DFT results

We ran HSE06 on wurtzite-type Al0.67Sc0.33N with magnesium substituted on 2.08% and hafnium on 2.08% of the cation sites (stress-free, one quasi-random Al30Sc16HfMgN48 cell) (remark: the same calculation in r2SCAN+rVV10 missed its lab check) and found that its electromechanical coupling factor kt² is 22.9 %.
When the initial uptake of methoxo(methyl)bis(methylcyclopentadienyl)hafnium after the inhibitor acetylacetone (enol) (100 Pa; a layer with a one-molecule gap in each cell wherever it stays) on bare W(110) surface versus an amorphous Si3N4 surface with 4.3 NH2 per nm² and 4.3 NH per nm² (precursor at 10 Pa) is calculated with transition-state theory on r2SCAN+rVV10 (no better than guessing on published processes) (remark: this method missed its lab check on sticking probabilities; first steps on ideal surfaces, not a film's selectivity; one patch of a glass that a learned potential made; the slab has a lower form; this approach missed its lab check on selectivity; uptake on W(110) may be too low), the log10 of the uptake rate ratio of W(110) to Si3N4 at 150 °C is 8.5.
We ran ωB97X-D3(BJ) on gaseous NiHI (name: hydridoiodonickel) and found that its harmonic frequency ω_1 (of 3 modes, lowest first) is 261 cm⁻¹, its harmonic frequency ω_2 (of 3 modes, lowest first) is 316 cm⁻¹ and its harmonic frequency ω_3 (of 3 modes, lowest first) is 1925 cm⁻¹.
We ran r2SCAN-D4//ωB97X-D3(BJ) on the reaction SiF3(NH2)(g) + e⁻ → SiF3⁺(g) + NH2⁻(g) + e⁻ (remark: not checked against measurements) and found that its reaction threshold energy from thermochemistry at 0 K is 13.51 eV.